Computed values

Q: What does HSE give for Sr3LaTa2Fe2O12 [P1] (no spin)?
A: The density of states within about 0.4 eV of the Fermi level is 0.249 states/eV per atom.

Task: estimate the r²SCAN result for Al12 Cr1 [Im-3].
Answer: density of states within about 0.4 eV of the Fermi level 0.370 states/eV per atom, shear modulus (Hill average) 62.26 GPa, Young's modulus (Hill average) 153.5 GPa, elastic constant C11 174.0 GPa, elastic constant C12 56.80 GPa and elastic constant C44 64.83 GPa

Task: estimate the r²SCAN result for Al6 Cu1 Ru2 [C2/c].
Answer: density of states within about 0.4 eV of the Fermi level 0.449 states/eV per atom

Q: What does r²SCAN give for Ge6 Hf4 Pd7 [Im-3m] (pressure: 2.5 GPa)?
A: The density of states within about 0.4 eV of the Fermi level is 0.616 states/eV per atom.

Task: estimate the GGA-PBEsol result for Ga3 In4 P5 Sb2 [R3m].
Answer: density of states within about 0.4 eV of the Fermi level 0.401 states/eV per atom

Q: What does r²SCAN give for Co1 V11 [Immm]?
A: The density of states within about 0.4 eV of the Fermi level is 1.233 states/eV per atom.

Task: estimate the r²SCAN result for Co1 Ni1 Rh6 [I4/mmm].
Answer: density of states within about 0.4 eV of the Fermi level 1.252 states/eV per atom, spin polarisation near the Fermi level -10.90 % and largest spin moment on one atom 2.177 μB

Q: What does N12 give for Ba5 Ga5 Sn1 [P-6m2]?
A: The density of states within about 0.4 eV of the Fermi level is 0.462 states/eV per atom.